When the sulfur–germanium complex (S_C–Ge_C) in cubic diamond (C) (charge -1, spin 1/2, about Cs symmetry, nucleus: C with 4 C at 1.51 to 1.55 Å, 5.3 Å from the atom with the most spin, mean of 2 alike) is calculated with HSE06, the A_iso(¹³C) is 19.1 MHz, the dipolar ¹³C hyperfine coupling constant T (A∥ = a_iso + 2T) is 1.03 MHz, the ∫(ρ↑ − ρ↓) dV over the atom's Voronoi cell is 0.011 electrons, the s-projected spin magnetization within the atom's PAW sphere is 0.003 electrons and the site-projected net spin of p character (PAW sphere) is 0.005 electrons.